RPBE gives the Si vacancy at the Hf-terminated Hf2Si(110) surface (CuAl2 structure) (top atoms shifted to the lowest form found in the cut's own cell) (remark: not checked against measurements; uses lower magnetic states in which it wasn't relaxed; this form of the face wouldn't be stable in equilibrium) an E_f,eff (300 °C, stoichiometric bulk reference) of 1.38 eV.